DFT results

Q: What does the Boltzmann equation for a metal (on r2SCAN's electron-phonon coupling, with PBEsol's spin-orbit correction) give for Hf2ZnN [Cmcm]?
A: The electron mean free path λ at 300 K (r2SCAN, with any SOC correction) is 3.6 nm, the phonon-limited electrical resistivity at 300 K (r2SCAN, including any spin-orbit correction) is 65.40 micro-ohm cm, the electrical resistivity of a square nanowire 8 nm wide at 300 K (r2SCAN, with any SOC correction) is 50.2 micro-ohm cm, the τ_Drude(300 K) is 6.6 fs, the resistivity anisotropy ρ_max/ρ_min (r2SCAN, with any spin-orbit correction) is 2.26 and the minimum over directions of the phonon-limited resistivity ρ at 300 K (r2SCAN, with SOC correction if any) is 42.13 micro-ohm cm.

Q: What does AMSET without the carriers' screening of phonons (r2SCAN's bands fitted to HSE06's, with spin-orbit coupling) give for NbMg2N3 [#14] (temperature: 600, bands: hse06, carriers: holes, doping: 19)?
A: The thermoelectric power from AMSET for 10¹⁹ holes/cm³ at 600 K is 326 μV K⁻¹, the peak thermoelectric power factor (PF) for holes calculated with AMSET at 600 K is 5.5 μW/(cm K²), the (S²σ)_max for hole doping along the highest-PF axis (AMSET, T = 600 K) is 7.8 μW/(cm K²), the AMSET p-type PF_best/PF_worst at 600 K and the optimal doping for the best axis is 1.8 and the maximum p-type thermoelectric figure of merit at 600 K (assumed κL) is 0.24.

Q: What does r2SCAN+rVV10 give for Sc3S4 [#12]?
A: The lowest plasma energy ħω_p over all polarisations is 2.34 eV, the ratio of the second-largest to the largest principal plasma energy is 0.95, the solar-weighted absorptance of a planar surface is 67 %, the visible light transmission (VLT) at 10 nm film thickness is 82 %, the plasmonic quality factor −ε1/ε2 at 633 nm is 0.00 and the reflectance at 633 nm is 13 %.

Q: What does G₀W₀@PBEsol give for Ti2Si [#139] (start: PBEsol)?
A: The G0W0/PBEsol hot-electron lifetime at 2 eV is 3.24 fs, the electron IMFP at 2 eV from PBEsol-based G0W0 is 0.9 nm, the G0W0/PBEsol hot-hole lifetime at 2 eV is 2.7 fs, the hot-hole inelastic scattering length at 2 eV by G0W0 starting from PBEsol is 1.0 nm and the electron IMFP at 5 eV from PBEsol-based G0W0 is 0.5 nm.

Task: estimate the phonons at Γ and the response to a field (r2SCAN) result for Ag2CdGeTe4 [I-4].
Answer: zero-frequency dielectric constant ε(0) given to AMSET 14.2 and polar phonon effective energy ħω_eff 16 meV

Task: estimate the the Boltzmann equation for a metal (on r2SCAN's electron-phonon coupling, with PBEsol's spin-orbit correction) result for Zr2ScSb [#63].
Answer: electron mean free path λ at 300 K (r2SCAN, with any SOC correction) 3.0 nm, ρph(300 K) 76.21 micro-ohm cm, electrical resistivity of a square nanowire 8 nm wide at 300 K (r2SCAN, with any SOC correction) 79.9 micro-ohm cm, r2SCAN Drude scattering time τ of electrons at 300 K, including any SOC correction 9.4 fs, resistivity anisotropy ρ_max/ρ_min (r2SCAN, with any spin-orbit correction) 1.62 and minimum over directions of the phonon-limited resistivity ρ at 300 K (r2SCAN, with SOC correction if any) 63.57 micro-ohm cm

Q: What does r²SCAN give for the (10-14) surface plane of ordered Zr0.5Ti0.5N [#166]?
A: The electron work function is 2.36 eV.

Task: estimate the r²SCAN result for fluoroperovskite cesium calcium fluoride.
Answer: magnetic moment per atom 0.00 μB per atom

Q: What does isotropic Eliashberg theory in r2SCAN give for Ga2Cu2La [#139] (spin-orbit: if heavy)?
A: The isotropic Migdal–Eliashberg critical temperature is 2.8 K.

Q: What does PBEsol give for Sc4CP2 [#55]?
A: The bulk modulus B0 is 109 GPa.

Task: estimate the r²SCAN result for CuRh2Se4 [Fd-3m].
Answer: Fermi velocity (RMS average) 1.85 10⁵ m/s, intraband plasma frequency for a-axis polarisation 1.91 eV, plasma frequency for light polarized along b 1.91 eV and ħω_p,c 1.91 eV

Q: What does Boltzmann equation in r2SCAN+U give for YCr(BO3)2 [R-3]?
A: The coherence fraction κC/κL at 300 K (r2SCAN+U, BTE) is 2.52 % and the r2SCAN+U BTE mode-averaged phonon linewidth normalized by frequency at 300 K is 1.16 %.